Simulation summary

4H-SiC in #186, C-on-Si antisite paired with vanadium substituting for Si, lowest-energy configuration for each charge state | HSE (remark: not checked against measurements) | lowest of the three principal elastic dipole components, charge +1, Fermi level pinned to the VBM (positive = lattice dilation): -14.4 eV | elastic dipole P_mid (intermediate eigenvalue, positive for outward expansion of the crystal), charge +1, E_F = VBM: -11.1 eV | P_1 in the +1 charge state for E_F = E_v (elastic dipole principal values ordered P_1 ≥ P_2 ≥ P_3, positive for dilatation of the crystal): -10.5 eV